Calculated properties

1. orthorhombic dinickel silicide (space group Pnma, orthorhombic), bound C–vacancy pair, with the vacancy on the Ni site,, lowest in energy of the symmetry-distinct Ni sites, C coordination: 3 Ni + 3 Si: r2SCAN lowest of the three local vibrational mode energies of C (host atoms fixed) 58 meV, C vibrational energy ħω (middle of three modes, frozen host lattice) 65 meV, highest of the three localised-mode energies of carbon (frozen host) 76 meV